DFT results

| formula | symmetry | system | theory | remark | result |
|---|---|---|---|---|---|
| C2PCl9 | R-3m | - | r2SCAN+rVV10 | - | dNN(C–Cl) 1.77 Å; dNN(C–P) 2.01 Å; dNN(P–Cl) 2.05 Å |
| cubic Rb₂TlRhF₆ | Fm-3m | - | DFT (r2SCAN) | - | effective mass of electrons 1.30 m_e |
| tetragonal NaBiWTeO₈ | I-4 | - | DFT (r2SCAN) | - | E(VB) − E(VB−1) 0.30 eV |
| monoclinic Hg₃Se₂Br₂ | C2/m | - | r2SCAN+rVV10 | - | average Bader volume of Hg 24.3 Å^3; average Bader volume of Se 30.0 Å^3; average Bader volume of Br 34.6 Å^3 |
| orthorhombic EuMgH₄ | Cmc2₁ | - | r2SCAN+U | - | average europium spin moment with its induced spin polarisation included 7 Bohr magnetons |
| orthorhombic La₇Ru₂Ga₂ | Imm2 | 99Ru Mössbauer spectrum | DFT (r2SCAN) | - | average isomer shift relative to Ru metal 0.22 mm/s |
| cubic CaLa₇ | Fm-3m | - | DFT (r2SCAN) | - | volume per atom 37.5 A^3/atom |
| tetragonal Sc₄IrZn₃ | P4/mmm | - | DFT (r2SCAN) | - | N(EF) 0.65 per eV per atom |
| orthorhombic Pt₃Cu₄Zn | Immm | - | DFT (r2SCAN) | - | average Bader volume of Pt 17.6 Å^3; average Bader volume of Cu 10.7 Å^3; average Bader volume of Zn 10.1 Å^3 |
| tetragonal Ti₂CrIr₂AgAl₂ | P-4m2 | - | DFT (r2SCAN) | - | μ_0M_s 0.15 T; spin polarization at EF -29 % |
| orthorhombic CsCmMo₂O₈ | Pccm | - | DFT (r2SCAN) | - | formation energy per atom -2.58 eV per atom |
| triclinic C₉H₁₁ClN₂O | P-1 | - | r2SCAN+rVV10 | - | elastic modulus c11 16.9 GPa; elastic modulus c12 10.2 GPa; elastic modulus c13 8.0 GPa; elastic modulus c22 27.0 GPa; elastic modulus c23 12.3 GPa; elastic modulus c33 24.0 GPa |
| Ta4RuRh5 | P-1 | - | DFT (r2SCAN) | - | calculated band gap 0.00 eV |
| monoclinic GdAu₂O₄ | C2/c | - | r2SCAN shifted to the HSE06 gap | - | refractive index in the long-wavelength limit 2.58; ε_inf 6.66; n(589 nm) 2.95; birefringence in the long-wavelength limit 0.109; refractive-index anisotropy at 589 nm 0.620; lowest photon energy with direct absorption coefficient α_dir ≥ 1 μm⁻¹ 1.98 eV |
| tetragonal Cs₂NbBr₂Cl₄ | I4/mmm | - | r2SCAN+rVV10 | - | ΔE_hull 0.0 meV atom⁻¹; cohesion energy 3.74 eV per atom; crystal density 3.89 g cm⁻³ |
| tetragonal Rb₃OsH₇ | P4₂/mnm | - | DFT (r2SCAN) | - | calculated Eg (direct) 2.00 eV; calculated band gap with SOC 1.84 eV |
| monoclinic Ba₃Cu₄Ga₂ | C2/m | - | DFT (r2SCAN) | - | EFG tensor eigenvalue Vzz for Ga 5.49 ×10²¹ V/m²; EFG asymmetry (Ga) 0.53; modulus of the gallium nuclear quadrupole coupling e²Qq/h 22.7 MHz; highest Ga NQR frequency 11.9 MHz |
| triclinic C₁₃H₉N₅O₂ | P-1 | - | r2SCAN+rVV10 | - | elastic modulus c44 2.9 GPa; elastic modulus c55 14.6 GPa; elastic modulus c66 2.7 GPa; elastic modulus c14 -1.4 GPa; elastic modulus c15 0.6 GPa; elastic modulus c16 -1.1 GPa |
| triclinic Mn₃Cr₂Sn(PO₄)₆ | P1 | - | r2SCAN+U shifted to the HSE06 gap | - | refractive index n at 21° from [100] (λ = 589 nm) 1.39; refractive index (589 nm, 54° from c) 1.47; refractive index (589 nm, 37° from c) 2.13 |
| Fe2P-type Pt₂Ge | - | - | DFT (r2SCAN) | - | ρ × λ (worst axis) 26.5 ×10⁻¹⁶ Ω m² |
| tetragonal Ca₂Ni₃GaSi₄ | P-4m2 | - | DFT (r2SCAN) | - | ε′(633 nm) -1.8; Im(ε) at 633 nm 10 |
| PuTeCl | P21/m | - | r2SCAN+rVV10 shifted to the HSE06 gap | - | refractive index (589 nm, 43° from c) 2.61; n (λ = 589 nm, E at 36° to b) 2.84; refractive index n at 9° from [100] (λ = 589 nm) 3.49 |
| monoclinic CrNb₂O₆ | C2/m | - | r2SCAN+SOC | - | anisotropy constant K 0.24 MJ/m³; MCA energy 0.17 meV per magnetic atom |
| tetragonal SrY₄Mg₅ | P4/mmm | - | DFT (r2SCAN) | metallic, and in good metals electrons carry most of the heat | Pugh's ductility index (B/G) 1.64; longitudinal wave speed cL 4.62 km s⁻¹; shear wave velocity 2.68 km s⁻¹; mean sound velocity vm 2.97 km s⁻¹; TD 287 K; minimum phonon thermal conductivity 0.58 W/mK |
| monoclinic CuSc₂B₄O₁₀ | P2₁/c | - | r2SCAN+U | - | EFG tensor eigenvalue Vzz for Cu -16.7 ×10²¹ V/m²; EFG asymmetry (Cu) 0.42; modulus of the copper nuclear quadrupole coupling e²Qq/h 88.8 MHz; highest Cu NQR frequency 45.6 MHz; EFG tensor eigenvalue Vzz for Sc 3.29 ×10²¹ V/m²; EFG asymmetry (Sc) 0.61 |
| triclinic Ba₃Si₂B₆O₁₆ | P-1 | - | DFT (r2SCAN) | - | conduction-band density-of-states effective mass 0.62 m_e; 300 K effective density of conduction-band states NC 1.2e+19 per cm³; energy offset of the second conduction band from the first 0.32 eV; effective mass of a hole (m*h) 12 m_e; m*_DOS,h 10 m_e; 300 K effective density of valence-band states NV 8.5e+20 per cm³ |
| tetragonal HgZnS₂ | I-42d | - | DFT (r2SCAN) | - | formation energy per atom -0.59 eV per atom |
| cubic CaLa₃Se₄ | Pm-3m | - | r2SCAN+rVV10 | - | plasma frequency 4.75 eV; rms electron group velocity at EF 7.25 ×10⁵ m/s; ρ·λ 16.2 ×10⁻¹⁶ Ω m² |
| tetragonal ZrNb₄Ru₅ | P4/mmm | - | DFT (r2SCAN) | - | average Bader volume of Zr 12.9 Å^3; average Bader volume of Nb 13.4 Å^3; average Bader volume of Ru 18.9 Å^3 |
| triclinic Ag₃Cr(NH₃)₆(CN)₆·2H₂O | P-1 | - | r2SCAN+rVV10 | - | conduction-band density-of-states effective mass 6.3 m_e; 300 K effective density of conduction-band states NC 4e+20 per cm³; E(next same-spin CB) − E(lowest CB) 0.01 eV; spin splitting between the conduction band edges 0.00 eV; effective mass of a hole (m*h) 9.5 m_e; m*_DOS,h 8.3 m_e |
| tetragonal Sr₂Rh₅InSi₂ | P4/mbm | - | DFT (r2SCAN) | - | shear modulus μ 31.9 GPa; Young's modulus 87.7 GPa; Poisson ratio (ν) 0.38; crystal density 8.14 g cm⁻³; bulk modulus (K) 117 GPa; universal elastic anisotropy index 4.9 |
| Li4Fe3AlO8 | R-3m | - | r2SCAN+U | - | energy separation to the next valence band of the same spin 0.00 eV |